Calculated properties

## clean (110) surface of tungsten, tetrakis(dimethylamido)hafnium adsorbed on a full inhibitor layer of aniline (bound by aniline → C6H6N* + ½ H2; 2.7 per nm²), 1.48 nm² surface unit cell
transition-state theory on rev-vdW-DF2//r²SCAN+rVV10 results
remark: not checked against measurements; with estimated vibrations
Arrhenius activation energy of molecular desorption (250 °C): 0.71 eV
log10 of the rate constant of molecular desorption in s⁻¹ (150 °C): 10.6
log10 of the rate constant of molecular desorption in s⁻¹ (250 °C): 12.3

## clean (0001) surface of ruthenium, HfCl4 adsorbed on a full inhibitor layer of p-toluidine (bound by toluidine → C7H8N* + ½ H2; 1.9 per nm²), less one molecule per cell,, 1.57 nm² surface unit cell
transition-state theory on r²SCAN+rVV10 results
remark: not checked against measurements; with estimated vibrations
Arrhenius activation energy of molecular desorption (250 °C): 3.03 eV
log10 of the prefactor of molecular desorption in s⁻¹ (250 °C): 17.6
log10 of the rate constant of molecular desorption in s⁻¹ (150 °C): -18.6
log10 of the rate constant of molecular desorption in s⁻¹ (250 °C): -11.6
log10 of the rate constant of molecular desorption in s⁻¹ (350 °C): -7.0